DFT results

With r²SCAN, we obtain for 2H-AuAlO₂ [P6₃/mmc] an effective hole mass parallel to the ab plane of 0.72 mₑ and a hole effective mass along the c axis of 3.4 mₑ.
With r²SCAN, we obtain for 10H-ZnS [P63mc] an effective hole mass parallel to the ab plane of 1.1 mₑ and a hole effective mass along the c axis of 1.4 mₑ. Experiment gives ZnS (hexagonal) a hole mass of 1.4 m_e (along c, heavy hole). Experiment gives ZnS (phase not stated) a hole mass of 0.49 m_e (in the basal plane).
With r²SCAN+U, we obtain for Na4NiF6 [R-3c] an effective hole mass parallel to the ab plane of 7.7 mₑ and a hole effective mass along the c axis of 4.8 mₑ.
Calculations on Cs3AlSb2 [Ibam] with r²SCAN+rVV10 yield an effective mass of holes in the a direction of 0.55 mₑ, a hole effective mass along the c axis of 0.69 mₑ and a m*h,b of 6.5 mₑ.